First-principles data

[ωB97X-D3(BJ)] intermediate of the gas-phase protolysis Si(CH3)3(N(CH3)2) + HI → SiI(CH3)3 + HN(CH3)2, S = 0, reacting bonds present: only the original Si-N and the newly formed H-N: Si–N separation for the bond that undergoes scission in the reaction = 1.85 Å, Mayer bond order of the Si–N bond broken in the reaction = 0.80, H–I separation for the bond that undergoes scission in the reaction = 2.17 Å, Mayer bond order of the H–I bond broken in the reaction = 0.53, distance between the Si and I atoms that become bonded in the reaction = 4.08 Å, Mayer bond order (MBO) of the Si–I bond created during the reaction = 0.04